First-principles data

formula & case & method & remark & result \\
\hline
amorphous InGaZnO₄ with a low mass density of 5.24 g cm⁻³ & O atom (neighbours Zn at 1.97 Å (which has 4 O), In at 2.07 Å (6 O), In at 2.14 Å (5 O)), defect-free, melt-quenched sample 3, broadened by 1 eV, energy scale aligned to the experimental peak of ZnO & r2SCAN with a full core hole & not checked against measurements; a learned potential made the glass & peak cross-section of the O K-edge absorption (1st of 5 peaks) 0.84 Mb; peak cross-section of the O K-edge absorption (2nd of 5 peaks) 0.87 Mb; peak cross-section of the O K-edge absorption (3rd of 5 peaks) 0.46 Mb; peak cross-section of the O K-edge absorption (4th of 5 peaks) 0.49 Mb; peak cross-section of the O K-edge absorption (5th of 5 peaks) 0.38 Mb \\
180° DW on (010) in o-Hf₀.₅Zr₀.₅O₂ (Pca21) & with the tetragonal pattern reversed and the polar layers in register, which is locally Pbca, cations ordered in planes that alternate along c, at -2% biaxial strain across the polar axis & PBEsol & not checked against measurements & wall energy -59.7 mJ/m²; barrier for the whole wall to move one step (with oxygen staying in its cation tetrahedron) 414.9 mJ/m²; change in polarization across the wall (with oxygen staying in its cation tetrahedron) 121.3 μC/cm² \\
gas-phase reaction SnH3F → SnH2 + HF & - & ωB97M-V//PBE0-D3(BJ) & not checked against measurements & reaction enthalpy at 298 K 132.2 kJ/mol; Gibbs energy of reaction at 298 K and 1 bar 91 kJ/mol; Gibbs energy of reaction at 500 K and 1 bar 63 kJ/mol; Gibbs energy of reaction at 700 K and 1 bar 35 kJ/mol \\
low quartz (SiO₂) & nitrogen at an interstitial site, net magnetization 1 μB (q = -2), 0 μB (q = -3), metastable geometry for q = -3 & HSE06 & one charge is never the lowest (negative U); an unsure charge correction; one vibration describes it poorly; such values missed their lab check & Huang Rhys factor (charge -2, from the geometry of charge -3) 89; effective phonon energy (charge -2, along the -2/-3 configuration coordinate) 21 meV; Huang Rhys factor (charge -3, from the geometry of charge -2) 66; effective phonon energy (charge -3, along the -2/-3 configuration coordinate) 30 meV; emission width at 0 K (hole capture at charge -3) 0.54 eV \\